PBE gives O4ScTa (Cmc2_1) (remark: doubtful) a hole mass (harmonic mean over directions) of 1.496 m_e. PBE predicts that Ba3OP2Zn (P4/mmm) has a hole mass (harmonic mean over directions) of 0.334 m_e. PBE gives MnNbP2 (P-3m1) a volume of 14.4 Å³ per atom. r2SCAN gives BrGaS (Pmmn) (uniaxial strain ε = -1.2% along [010]) a calculated band gap of 1.71 eV. PBEsol+D3 predicts that a nanosheet of S3Sb2 (isotropic in-plane strain of +0.5%) has an electron affinity of 5.30 eV. PET-OMAD-S (machine-learned potential) predicts that Ag3Bi (Pm-3m) has a shear modulus (Hill average) of 23.12 GPa, a Young's modulus (Hill average) of 63.41 GPa, an elastic constant C11 of 109.2 GPa, an elastic constant C12 of 68.65 GPa, an elastic constant C44 of 25.23 GPa and a Poisson's ratio (Hill average) of 0.371. HSE06@PBE gives a nanosheet of ordered W0.5Mo0.5S2 a calculated smallest direct gap of 2.376 eV. rigid-ion Morse (force field) predicts that ordered Ge0.5Si0.5O2 (P2) has a volume of 14.4 Å³ per atom.